Compound, System, Theory, Remark, Result
monoclinic HfO2(001) hydroxylated to 7.6 bridged OH groups/nm², "N atom (bonded to 2 C, and to Hf of the surface) of intact adsorbed pyridine, coverage 0.95 × 10¹⁴ cm⁻²", r2SCAN+rVV10, -, bond length N-C 1.34 Å; bond length N-Hf (to the surface) 2.42 Å; height above the adsorbate-free surface's top heavy atom 1.1 Å
adsorbate-free Co (0001) facet, "N atom (bonded to 2 C and Si; one of 3 alike) of intact adsorbed SiH(NMe2)3, coverage 1.19 × 10¹⁴ cm⁻²", r2SCAN+rVV10, "at best metastable, as a reacted form is lower", bond length N-C 1.45 Å; bond length N-Si 1.70 Å; height above the adsorbate-free surface's top heavy atom 3.8 Å
bare InP(110), "N atom (bonded to 2 C and Si, and to In of the surface) of intact adsorbed SiMe3(NMe2), coverage 0.68 per nm²", r2SCAN+rVV10, -, bond length N-C 1.48 Å; bond length N-Si 1.82 Å; bond length N-In (to the surface) 2.39 Å; height above the adsorbate-free surface's top heavy atom 1.8 Å
adsorbate-free Ta (110) facet, "N atom (in C2H5N; bonded to 2 C, and to 3 Ta of the surface) of reacted SiMe2(NMe2)2 (split into C4H12NSi (on Ta), C2H5N (on Ta) and H (on Ta)), coverage 0.81 × 10¹⁴ cm⁻²", r2SCAN+rVV10, other products may be lower, bond length N-C 1.47 Å; shortest bond length N-Ta (to the surface) 2.19 Å; longest bond length N-Ta (to the surface) 2.57 Å; height above the adsorbate-free surface's top heavy atom 1.6 Å
(101) surface of α-cristobalite SiO2 with a single-silanol density of 4.9 nm⁻², "N atom (in C6H18N3Ta; bonded to 2 C and Ta; one of 3 alike) of the adsorbed product of the step O-Ta(NMe2)4* + H → O-Ta(NMe2)3* + HNMe2 (earlier: Ta(NMe2)5 binds at O-H and loses NMe2 as HNMe2), coverage 0.61 × 10¹⁴ cm⁻²", r2SCAN+rVV10, the product may have lower forms, bond length N-C 1.45 Å; bond length N-Ta 1.97 Å; height above the adsorbate-free surface's top heavy atom 3.2 Å
bixbyite (Ia-3) In2O3 with a hydroxylated (111) face carrying bridging OH at an areal density of 3.4 nm⁻², "N atom (in C8H25HfN4; bonded to 2 C and Hf; one of 2 alike) of reacted Hf(NMe2)4 (turned into C8H25HfN4 (with H from the slab, on In and O)), coverage 0.56 × 10¹⁴ cm⁻²", r2SCAN+rVV10, other products may be lower, bond length N-C 1.45 Å; bond length N-Hf 2.11 Å; height above the adsorbate-free surface's top heavy atom 3.1 Å
adsorbate-free Mo (110) facet, "N atom (bonded to 2 C and Zr) of intact adsorbed Zr(NEtMe)4, coverage 0.65 × 10¹⁴ cm⁻²", r2SCAN+rVV10, -, bond length N-C 1.45 Å; bond length N-Zr 2.11 Å; height above the adsorbate-free surface's top heavy atom 4.8 Å